Formula & Symmetry & System & Theory & Remark & Result & experiment \\
\hline
In2Ga2AlP5 & R3m, rhombohedral & - & GGA-PBEsol & - & compression modulus 76 GPa & - \\
EuO & Fm-3m & - & MACE-MPA-0 (machine-learned potential) & - & enthalpy of formation -2.93 eV/atom & formation enthalpy -589.9 kJ/mol (cubic, 298 K) \\
In6Sn & C2/m, monoclinic & (110) slab, 9.7 Å thick layer & PET-OMAD-S (machine-learned potential) & doubtful & surface energy γ 0.44 J/m² & - \\
In3Ga2P5 & I-4m2, tetragonal & - & GFN1-xTB (tight binding) & - & V/N 24.5 A^3/atom & - \\